Computed values

Compound, Case, Theory, Remark, Result
bare GaAs (001) slab with a c(4×4)β surface reconstruction, "reaction SbH3(g) → SbH2* + H* (dissociative adsorption) at the two atoms of one dimer (bare As and bare As), dimer at the centre of its block, simulation cell of 1.28 nm²", r2SCAN+rVV10, not checked against measurements; other bonds change too, reaction energy (from the separated reactants to the product) 0.66 eV
surface reaction AlH2Cl* → AlH2* + Cl* on aluminum-terminated D023-ZrAl3(110), -, optB88-vdW//rev-vdW-DF2, this method puts whole depositions too far uphill, reaction energy (each species adsorbed separately) 0.17 eV
surface step Al(acac)(CH3)* → Al(CH3)* + acac* on the molybdenum (111) surface, acac: acetylacetonate, rev-vdW-DF2, this method puts whole depositions too far uphill, reaction energy (each species adsorbed separately) 0.24 eV
the reaction CH3C* → CH3* + C* on Rh(100), -, rev-vdW-DF2, not checked against measurements, reaction energy (each species adsorbed separately) 0.13 eV
Ni(C2H4)Cl* → NiCl* + C2H4* on Al-terminated Ni2Al3(10-11), -, rev-vdW-DF2, this method puts whole depositions too far uphill; a bond is so stretched that an adsorbate may be little more than its pieces, reaction energy (each species adsorbed separately) -0.45 eV
H-terminated Si0.5Ge0.5(100)-(2×1) surface with one H per dimer atom, "etch step H(g) → H (on its neighbour Si), with the surface's Ge-Si parted (the first reaction of H• near the Ge-Si back bond of (*Si)2(*SiH)GeH), near the site: one Si atom starts bonded to Si at 2.35, Ge at 2.38, Ge at 2.40, Ge at 2.41 Å, 1.22 nm² cell", r2SCAN+rVV10, not checked against measurements; one random arrangement of the alloy, reaction energy (from the separated reactants to the product) -1.19 eV
monoclinic HfO2(-111) with hydroxyl coverages of 2.3 OH/nm² (terminal) and 2.3 OH/nm² (bridging), "reaction O-H* + MoF6 → O-MoF5* + HF (first ligand exchange), slab model with a 1.31 nm² lateral cell", rev-vdW-DF2//r2SCAN+rVV10, not checked against measurements; a surface atom is also pulled from its site; other bonds change too, reaction energy (from the separated reactants to the separated products) -2.17 eV
hydroxylated bixbyite In2O3(111) (3.4 bridging OH nm⁻²), "reaction O-H* + O-GaEt2* → (O)2GaEt* + C2H6 (later ligand exchange; following O-H* + GaEt3 → O-GaEt2* + C2H6; the grafted Ga is bonded to one O and one OH of the surface), slab model with a 1.78 nm² lateral cell", HSE06-D3(BJ)//r2SCAN+rVV10, not checked against measurements, "reaction energy (to the separated products) 0.91 eV; reaction energy (to the separated products, at the best site found) 0.60 eV; reaction energy (to the adsorbed products, before desorption) 0.56 eV; desorption energy of the gaseous product 0.35 eV"
otherwise clean InN(10-10), "reaction Al(CH3)2* → AlCH3* + CH3* (decomposition of an adsorbed fragment; the group's CH3 moves to a surface In atom that is three or more bonds from its site, and its Al atom bonds to a surface N atom that is two bonds from its site) at two bonded surface atoms (In-H and N-Al(CH3)2), 1.61 nm² cell", rev-vdW-DF2//r2SCAN+rVV10, not checked against measurements; the initial surface has a lower form, "reaction energy -0.44 eV; reaction energy (to the product, at the best site found) -0.92 eV"
GeSe2 in the amorphous state, "reaction Se-Se + H2 → Se-H + H-Se of one molecule with one Se-Se bond, single bond picked as typical, 2.35 Å, attacked Se with Se/Ge neighbour counts 1/1, leaving Se with Se/Ge counts 1/1, angle 94° to the bond", PBE0-D3(BJ) on r2SCAN+rVV10 geometries, the same calculation in r2SCAN+rVV10 missed its lab check on reaction energies; a learned potential made the glass, "reaction energy (from the free gas and the empty glass, negative if favourable) -0.20 eV"
the reaction HCOOH* → HCOO* + H* on Ir(111) precovered with 2.5 Me-amd per nm², "1.61 nm² cell, Me-amd: N,N'-dimethylacetamidinate", optB88-vdW//rev-vdW-DF2, not checked against measurements, reaction energy (each species adsorbed separately) -0.46 eV
amorphous Al2O3 (7.2 F nm⁻²), "ligand transfer F* + HCOOH → HCOO* + HF, which hands HCOO to a top Al atom (originally bonded to 2 O and 2 F), periodic surface cell, 1.11 nm² in area", rev-vdW-DF2//r2SCAN+rVV10, "not checked against measurements; one patch of a glass that a learned potential made; the ligand ends on another atom; the surface is metastable, as it has a lower form", reaction energy (from the most strongly bound state found to the separated products) 1.25 eV
surface decomposition Al(C2H5)* → Al* + C2H5* on NiAl(100) terminated by aluminum, -, r2SCAN+rVV10//rev-vdW-DF2, this method puts whole depositions too far uphill, reaction energy (each species adsorbed separately) -0.33 eV
ScF3(100) slab at its fivefold-coordinated site, "ligand transfer F* + Zn(CH3)2 → CH3* + ZnF(CH3), which hands CH3 to a top Sc atom (originally bonded to 5 F), periodic surface cell, 1.62 nm² in area", r2SCAN+rVV10, not checked against measurements; the product has a lower form, reaction energy (from the separated reactants to the separated products) 2.12 eV
reaction Ta(N(CH3)2)2* → Ta(N(CH3)2)* + N(CH3)2* on Al-terminated Al3Ta(110) precovered with 17.2 Al per nm², slab area 1.4 × 10⁻¹⁴ cm² per cell, rev-vdW-DF2, this method puts whole depositions too far uphill; the surface itself rearranges; an adsorbed state may be short-lived, reaction energy (each species adsorbed separately) -0.15 eV
hydroxyl-terminated hexagonal La2O3(0001) with a surface OH density of 10.0 nm⁻², "reaction OH* + HCOOH → O2CH* + H2O (surface group's replacement), slab model with a 1.20 nm² lateral cell", RPBE//r2SCAN+rVV10, not checked against measurements; the product isn't quite the equation's, "reaction energy (from the separated reactants to the separated products) -0.53 eV; reaction energy (from the separated reactants to the adsorbed products, before desorption) -0.62 eV; desorption energy of the gaseous product 0.09 eV"
the reaction NH3* + O* → NH2* + OH* on Sc/Si-terminated ScSi(010) (axes c < a < b), -, optB88-vdW//rev-vdW-DF2, not checked against measurements, reaction energy (each species adsorbed separately) -0.61 eV
reaction HfCp(NH)Cl2* → HfCp(NH)Cl* + Cl* on Hf/N-terminated HfN(100), -, optB88-vdW//rev-vdW-DF2, this method puts whole depositions too far uphill, reaction energy (each species adsorbed separately) -0.19 eV
La2Si2O7 in the amorphous state, "reaction Si-O + HF → Si-F + H-O of one molecule with one Si-O bond, minimum over the sampled bonds of this type", rev-vdW-DF2 on r2SCAN+rVV10 geometries, the same calculation in r2SCAN+rVV10 missed its lab check on reaction energies; a learned potential made the glass; the search is unsure in glasses with a metal, "reaction energy (from the free gas and the empty glass, negative if favourable) -1.18 eV"
bare monoclinic ZrO2(001), "etch step *OH + *OH → *O + H2O(g) (H2O forming from OH and a neighbouring OH; once the site has reacted with 2 HBr), 1.07 nm² cell", r2SCAN+rVV10, "not checked against measurements; the initial surface may have a lower form; the product is barely a minimum; the surface is metastable, as it has a lower form", "reaction energy (to the adsorbed products, before desorption) 0.16 eV"
the reaction SiCl3OH* → SiCl2OH* + Cl* on Mo/Si-terminated tetragonal MoSi2(110), -, rev-vdW-DF2, not checked against measurements, reaction energy (each species adsorbed separately) -0.42 eV
the reaction Co(iPr-dad)2* → Co(iPr-dad)* + iPr-dad* on Co/Si-terminated CoSi2(110), "iPr-dad: 1,4-diisopropyl-1,4-diazabutadiene", optB88-vdW//rev-vdW-DF2, this method puts whole depositions too far uphill, reaction energy (each species adsorbed separately) -3.66 eV
the reaction CH3CH(CH3)O* → CH3C(CH3)O* + H* on Co(0001), -, RPBE//rev-vdW-DF2, not checked against measurements, reaction energy (each species adsorbed separately) 0.58 eV
clean AlN (10-10), "reaction GaCl3(g) → GaCl2* + Cl* (dissociative adsorption; GaCl2 goes to the N atom and Cl to the Al atom) at two top atoms that face each other across a trough (bare Al and bare N), slab model with a 1.23 nm² lateral cell", HSE06-D3(BJ)//r2SCAN+rVV10, not checked against measurements; other bonds change too, reaction energy (from the separated reactants to the product) -4.07 eV